First-principles data

magnesium vanadium boride (MgVB4) in No. 191, (0001) face / DFT-PBEsol / work function 3.6 eV
C49 HfSi2, (131) face / DFT-r2SCAN / work function 4.4 eV; vs experiment: HfSi2 (Cmcm): work function 4.51 eV (298 K)
lanthanum bismuth telluride (La4BiTe7) in No. 111, (100) face / r²SCAN+rVV10 / work function 4.1 eV
intermetallic Sr3ZnAl4 in No. 59, (010) face / DFT-r2SCAN / work function 1.8 eV
hafnium zirconium nitride (Hf3ZrN2) in No. 12, (20-1) face / DFT-r2SCAN / work function 3.5 eV
FeIr3 in Pm-3m, (111) surface / DFT-r2SCAN / work function 5.2 eV
intermetallic Nb6AlSn in No. 200, (111) face / DFT-r2SCAN / work function 3.8 eV
yttrium gallium oxide (Y4Ga2O) in No. 11, (011) face / DFT-PBEsol / work function 3.5 eV